Ti(0001)/tetragonal ZrO₂(001) interface by r2SCAN+rVV10 → shortest nearest-neighbor distance across the interface 1.99 angstrom, interface dipole potential step ΔV 0.746 eV
F-43m SiC(110) on Fd-3m C(111), fit 2 by r2SCAN+rVV10 → shortest nearest-neighbor distance across the interface 1.57 angstrom
LiCl(100)/CuBSe₂(101) interface, lattice match 2 by r2SCAN+rVV10 → work of separation 0.259 J/m2, shortest nearest-neighbor distance across the interface 2.33 angstrom, interface dipole potential step ΔV -1.08 eV
SrAl₄O₇(100)/SrGeTeO₆(112̄0) by r2SCAN+rVV10 with HSE06 band edges → VBM of SrAl₄O₇ relative to SrGeTeO₆ 1.76 eV, CBM of SrAl₄O₇ relative to SrGeTeO₆ 2.10 eV